a Si dangling bond (backed by three N) near the interface of Si3N4 on the polar faces of Al0.25Ga0.75N, 5.1 Å into the amorphous Si3N4 from interface 2, the N face, (000-1), of Al0.25Ga0.75N against Si3N4, total charge 0, reaction: Si-H + HF → Si-F + H2; RPBE (remark: one path at one site in one model; not checked against measurements); IS energy vs. isolated neutral passivated site + HF(g): 0.72 eV; E(TS) w.r.t. isolated passivated site (q = 0) + gas-phase HF: 2.28 eV; final-state energy relative to the isolated neutral passivated site and gas-phase HF: 1.70 eV; energy of the separated products relative to the separated reactants: -0.91 eV
CHCHCHCCH* → CHCHCCH* + CH* step on the Si-terminated IrSi(011) surface, indexed with b < a < c; rev-vdW-DF2 (remark: not checked against measurements); ΔrE for separately adsorbed species: 0.68 eV
InGaZnO4 with an amorphous structure, Zn atom (with a share of the trapped electrons; neighbours O at 2.08, 2.15, 2.22 and 2.23 Å; nearest metal In at 2.56 Å; 4.61 Å from the defect) at interstitial H (charge -1; as a hydroxyl; nearest metals Ga at 2.3 Å, In at 2.4 Å, Ga at 2.4 Å, Ga at 2.6 Å and In at 3.0 Å); r2SCAN meta-GGA (remark: a learned potential made the glass; metals trap two of the electrons, and in HSE06 such forms are almost never as stable as charge +1; includes a lasting rearrangement of the glass); increase in s-electron count within the atomic sphere relative to the same atom without the defect: 0.07
the gas-phase ion-pair formation e⁻ + SiH2(NCMe) → SiH2⁻ + MeCN⁺ + e⁻, NCMe: acetonitrile; B2GP-PLYP-D3(BJ)//ωB97X-D3(BJ) (remark: not checked against measurements); thermodynamic threshold energy at 0 K: 11.94 eV
β-Si3N4(0001) with mixed OH/NH termination (6.0 and 6.0 groups per nm², respectively), MoCl5 adsorbed, 10 Pa gas pressure, 1.50 nm² cell; transition-state theory on r2SCAN+rVV10 (remark: not checked against measurements; includes a surface proton's move; the slab has a lower form); log10(equilibrium coverage) of the molecularly adsorbed species at 250 °C, as a fraction of sites and with reactions neglected: 0.0
gas-phase reaction Ru(C2H5)Cp(CO)2 + Si(OH)(OSiH3)3 → RuCp(OH)(CO)2 + Si(OSiH3)3(CH2CH3), second reactant: a molecular model of a lone silanol; surface modeled: silica; transition-state theory with Eckart tunneling on ωB97M-V//ωB97X-D3(BJ) (remark: not checked against measurements); log10 of the reaction efficiency k/k_coll at 100 °C in the high-pressure limit: -39.7; log10 of the reaction efficiency k/k_coll at 200 °C in the high-pressure limit: -33.1; log10 of the reaction efficiency k/k_coll at 300 °C in the high-pressure limit: -28.8; log10 of the reaction efficiency k/k_coll at 400 °C in the high-pressure limit: -25.8
F⁺ fragment ion production via e⁻ + ZnFBr → ZnBr + F⁺ + 2e⁻ in the gas phase; B2GP-PLYP-D3(BJ)//ωB97X-D3(BJ) (remark: not checked against measurements); thermodynamic threshold energy at 0 K: 22.45 eV
[Ga(NCS)(H2O)5]2+ in water, octahedral, singlet, ligand bound by 1 N; ligand, in any protonation state: thiocyanate; ωB97M-V/SMD//B3LYP-D4 with no outer waters; E_HOMO: -9.219 eV; orbital energy of the possibly diffuse LUMO: 0.186 eV; gas-to-solution transfer energy (continuum solvent model): -1033.1 kJ mol⁻¹; electric dipole moment μ (centre-of-mass origin): 22.52 D
short-circuited Mo(110)/wurtzite GaN(0001)/Mo(110) capacitor, single-domain slab with 8 cation planes, bcc molybdenum strained to fit it, atomically abrupt interfaces; PBEsol on r2SCAN+rVV10 geometries (remark: the same calculation in r2SCAN+rVV10 missed its lab check; a band edge is near the Fermi level in r2SCAN+rVV10, so carriers may spill into the film; includes any change in the interface's bonding); ΔΦB for electrons (P away from electrode − P toward electrode): -1.06 eV
hydroxylated monoclinic ZrO2(-111), with 4.5 bridging OH per nm², reaction O-[C5H13O2Si]* + MoO2Cl2 → O-MoOCl2(O[C5H13O2Si])* at a full inhibitor layer of trimethoxy(propyl)silane (bound by Si(nPr)(OMe)3 + H* → SiC5H13O2* + CH4O; 2.3 per nm²), 1.33 nm² cell, gas at 10 Pa; transition-state theory on r2SCAN+rVV10 (remark: not checked against measurements; from a constrained structure, not a true saddle; other bonds change too; the product can fall back, so it assumes a further step that takes 1 s; the true top may be higher; with estimated vibrations); log10(r_net / s⁻¹) per site at 250 °C, competing reactions neglected: -10.8; log10(r_net / s⁻¹) per site at 400 °C, competing reactions neglected: -11.7; log10(r_net / s⁻¹) per site at 550 °C, competing reactions neglected: -12.2
IrAl (Pm-3m), interstitial Ir; RPBE (remark: the same calculation in r2SCAN missed its lab check on diffusion in compounds); barrier height for migration: 0.42 eV
wurtzite AlN alloyed with Zn and Ti at 16.7% and 16.7% of the cation sites, respectively, (0001)-oriented film at 0% biaxial strain, single Al32Zn8Ti8N48 special quasirandom structure; r2SCAN+rVV10; crystal volume per cation-sublattice site: 21.79 Å3; c/a axial ratio: 1.590; ū (cell-averaged internal parameter): 0.3833; (σxx + σyy)/2 with z along the plane normal, tensile positive: 0.0 GPa
polar orthorhombic ZrO2 (space group 29) with cation-site Sb at 12.5% and compensating O vacancies on 3.12% of the O sublattice, zero stress, single Zr28Sb4O62 SQS, homogeneous polarization switching via the tetragonal phase; HSE06 on r2SCAN+rVV10 geometries (remark: not checked against measurements; probably an upper bound); ferroelectric switching barrier: 35.0 meV per formula unit
Si dangling bond (backed by three N) with added Br near the interface of SiO2 on Si3N4, 2.0 Å into the a-Si3N4 from interface 1; r2SCAN meta-GGA (remark: one site in one model; shallow levels aren't counted; a lower structure may be missing); thermodynamically stable charge state for all Fermi levels in the gap of amorphous Si3N4: 0.00 e
the asymmetric 82° grain boundary (-5 5 -6)/(2 1 -1) in θ-CuAl2; r2SCAN meta-GGA; largest interstitial site radius, center to nearest nucleus: 2.16 Å
InAs (indium(III) arsenide), Zn_{i}; HSE06 hybrid DFT (remark: a lower state may be missing; this method missed its lab check); most positive stable charge: 2 e; lower limit of the stable charge states: 0.00 e